According to HSE12, InGaAlSb3 (space group Amm2) has a density of states within about 0.4 eV of the Fermi level of 0.251 states/eV per atom.

According to HSE, the (100) surface of SrSeO3 (space group P21/m) (16.9 Å film) has a calculated smallest direct gap of 5.229 eV.

According to LDA, HfAu2Zn (space group Fm-3m) has a formation energy of -0.53 eV per atom.

According to HSE, ScInGa2N4 (space group C2/m) has a calculated smallest direct gap of 3.126 eV.

At the GW (G0W0@r2SCAN) level, Sr substituting for Cs (5-fold site) in Cs3MnO3 (space group P1) (1 in 12) (remark: doubtful) shows a calculated widest gap near the Fermi level of 1.123 eV.

According to revTPSS, an atomically thin sheet of FeC6Sn2N6 (space group P-3) (2-layer) has an electron affinity of 1.59 eV.

At the HSE level, the (1 1 0) surface plane of Zr3Pd5 (space group P4/mmm) (12.2 Å thick layer) shows a calculated band gap of 0.00 eV.

According to GGA-PBEsol, the (1 0 1) surface plane of La2Ni2Ag (space group P4/mbm) (11.8 Å thick layer) has a density of states within about 0.2 eV of the Fermi level of 0.755 states/eV per atom.

At the r²SCAN level, a Bi dopant on a Ge site (Bi_Ge) in ordered Si1.5Ge0.5C (space group P2) (1 out of 4) shows a lattice constant a of 4.767 Å, a lattice constant b of 4.815 Å, a lattice constant c of 7.555 Å, a mean distance from the doped site to its 4 nearest neighbours of 2.487 Å and a change in volume per atom of 2.841 %.

At the r²SCAN level, the (100) surface of La2Pt2In (space group P4/mbm) (11.8 Å film) shows a mean distance to the nearest neighbour of 2.951 Å, a distance between the film's outermost nuclei of 10.56 Å and a shortest distance between two atoms of 2.915 Å.

At the HSE level, a neutral vacancy on the Fe sublattice (V_Fe) (site 3 of 5) in Fe5Co3B8 (space group Pm) (32-site supercell) shows a density of states within about 0.4 eV of the Fermi level of 0.233 states/eV per atom, a spin polarisation near the Fermi level of -15.89 %, a net spin moment of the cell of 26.16 μB and a largest spin moment on one atom of 2.708 μB.

At the HSE level, HgZn2S2Se (space group R3m) shows a calculated widest gap near the Fermi level of 1.032 eV and a calculated gap between filled and empty levels of 1.032 eV.

According to DD-RSH-CAM, neutral Te on the Se site (Te_Se) in ordered CaSe0.5Te0.5 (space group P4/mmm) (32-site supercell) has a calculated widest gap near the Fermi level of 2.958 eV and a calculated gap between filled and empty levels of 2.958 eV.

According to r²SCAN, the (11-20) surface plane of CuFeSb (space group R3m) (8.1 Å thick layer) has a work function of 4.49 eV.

According to LDA, a neutral vacancy on the O sublattice (V_O) in portlandite CaH2O2 (45-atom supercell, elemental reference states) (remark: doubtful: it includes the strain energy of another functional's geometry) has a formation energy of 4.61 eV.

At the r²SCAN level, Ta2Nb2Ir5 (space group Immm) (remark: doubtful: the cells may differ in a second way, such as a distortion that only some of them made, so their differences needn't come from the stated change) shows a density of states within about 0.4 eV of the Fermi level of 0.547 states/eV per atom and an energy of mixing from Ta4Ir5 and Nb4Ir5 in the I4/mmm structure of -3.362 meV/atom.